Compound  Case  Functional  Remark  Binding energy (positive if bound) relative to interstitial H 7.3 Å into the bixbyite In2O3 (Fermi level at the VBM of bixbyite In2O3) [eV]  Binding energy (positive if bound) relative to interstitial H 7.3 Å into the bixbyite In2O3 (Fermi level at mid-gap of bixbyite In2O3) [eV]
O-site C complexed with added H near the boundary between amorphous Al2O3 and the (001) face of bixbyite In2O3  depth in a-Al2O3 = 0.4 Å, relative to interface 1  HSE  one site in one model; the defect moves or rebonds away from this site; the passivant doesn't stay bonded at the defect; a nearby site is lower; a lower state of another sort isn't counted; includes a wider rearrangement of the stack; an unsure charge correction; its depth differs with its charge; not checked against measurements  0.27  0.27